Formula, Symmetry, Theory, Remark, Result
Pb2CuO2F2, I4/mmm, PBEsol, without LO-TO splitting, highest phonon wavenumber at q = 0 (without LO–TO splitting) 599 1/cm
B4 P1 Sb3, "R3m, No. 160", HSE06, -, theoretical smallest direct gap 1.462 eV